DFT results

| Formula | Symmetry | Case | Theory | Remark | Isotropic ¹¹B hyperfine coupling constant [MHz] | ¹¹B anisotropic hyperfine constant b (A∥ = a + 2b) [MHz] |
|---|---|---|---|---|---|---|
| boron nitride | F-43m | cobalt at the boron position, charge +1, spin 1/2, about Cs symmetry, nucleus: B with 4 N at 1.55 to 1.56 Å, 2.65 Å from the atom with the most spin, mean of 2 alike | HSE06 | in a test radical the isotropic part was over 25% off the all-electron value | 6.61 | 1.36 |